formula & symmetry & system & functional & surface energy [J/m²] \\
\hline
orthorhombic CuNiCo(010) surface & Imm2 & 7.2 Å slab & PET-OMat-S (machine-learned potential) & 2.2 \\
hexagonal Ga$_2$Ca(10$\bar{1}$0) surface & P6$_3$/mmc & 7.7 Å slab & r2SCAN meta-GGA & 1.5 \\
trigonal GaInNAs(11$\bar{2}$0) surface & P3m1 & 3.8 Å slab & MACE-MPA-0 (machine-learned potential) & 0.4 \\
SnGeO4 & Pmn21 & (100) surface, 4.6 Å film & rigid-ion Morse (force field) & 2.6 \\